{"formula": "trigonal HgCdSe2", "sg": "P3m1", "xc": "GGA-PBEsol", "heat of formation [eV atom⁻¹]": -0.38}
{"formula": "NbSiC2", "sg": "P3m1", "xc": "WC", "remark": "doubtful: it includes the strain energy of another functional's geometry", "heat of formation [eV atom⁻¹]": -0.03}
{"formula": "In2YAlN4", "sg": "Pm", "xc": "PET-OMAD-S (machine-learned potential)", "heat of formation [eV atom⁻¹]": -0.72}
{"formula": "In2GaSbAs2", "sg": "P3m1", "xc": "GGA-PBEsol", "heat of formation [eV atom⁻¹]": -0.18}
{"formula": "hexagonal AgLi2P", "sg": "P63/mmc", "xc": "GGA-PBEsol", "remark": "doubtful: it includes the strain energy of another functional's geometry", "heat of formation [eV atom⁻¹]": -0.51}
{"formula": "orthorhombic PbTiBa2O6", "sg": "Amm2", "xc": "GGA-PBEsol", "heat of formation [eV atom⁻¹]": -2.51}
{"formula": "rhombohedral Al2Ga2InN5", "sg": "R3m", "xc": "WC", "remark": "doubtful: it includes the strain energy of another functional's geometry", "heat of formation [eV atom⁻¹]": -0.90}
{"formula": "CsKPdF6", "sg": "F-43m", "xc": "GGA-PBEsol", "heat of formation [eV atom⁻¹]": -2.10}